Calculated properties

## 6H-Ba3CoIr2O9(10-10) surface
r2SCAN results
O adsorption energy (r2SCAN): 1.69 eV

## Y3CuGe2(013) surface (Pnma, #62)
r2SCAN+rVV10 results
vacuum work function: 3.63 eV

## Bi2AlS4Cl (P21/m, #11)
HSE06+D3 results
formation energy per atom: -0.73 eV per atom

## Mg2GeSiN4 (Pmn21), Ru on Si's site
the study of a defect (r2SCAN, against HSE06's band edges) results
defect formation energy at mid-gap under the most favorable growth conditions: 4.20 eV

## Ti3Zn2In2 (Cmmm, #65)
r2SCAN results
largest atomic magnetic moment: 1.03 μB
spontaneous magnetization: 0.00 T
spin polarization ratio at the Fermi energy (absolute value): 0.00 %
E(lowest non-FM order) − E(FM): -35 meV per magnetic atom

## BaSr3Ag4(012) surface (Pm, #6)
r2SCAN results
surface energy γ: 0.51 J/m²

## chalcopyrite MgSnAs2
G0W0 with spin-orbit coupling results
computed electronic band gap: 1.36 eV

## Na2ZrGeO5 (P21/c, #14)
r2SCAN results
computed electronic band gap: 4.20 eV